[DFT-r2SCAN] rocksalt zirconium mononitride (space group Fm-3m), S_N center, 1-in-16 replacement: electronic DOS in a window of about ±0.4 eV centered on the Fermi energy = 0.321 states/eV per atom